Crystal & Case & Method & Mean length of the stretching bonds [Å] \\
\hline
SiO2(101) (α-cristobalite, 4.9 single silanols/nm²) & band of the Si-O stretch of OH bonded to Hf and Si (mixed with the torsion of OH bonded to Si; 2 modes per cell) at the reacting site before the step Hf-O-H* + SiCl4 → Hf-O-SiCl3* + HCl (earlier: HfCl4 binds at O-H and loses Cl as HCl, then H2O replaces the grafted group's Cl with OH, releasing HCl (three times)), lateral cell size 1.6 nm² & rev-vdW-DF2 & 1.682 \\